First-principles data

r2SCAN run on low-density amorphous structure of InGaZnO4 at 4.75 grams per cubic centimetre, O atom (bonded to 2 In and 1 Ga; 3.57 Å from the defect) at an O vacancy holding two H (charge 0; as two H on metals; the missing O was bonded to 1 In, 1 Ga and 1 Zn; nearest metals Ga at 2.0 Å, Zn at 2.2 Å, In at 2.2 Å, Ga at 3.0 Å and Zn at 3.7 Å) (remark: not checked against measurements; a learned potential made the glass; with the core hole its sign may differ) finished: initial-state O 1s core-level binding energy shift relative to the O average in the defect-free film = 0.26 eV, initial-state contribution to the O 1s binding energy shift, referenced to the same atom with no defect present = 0.05 eV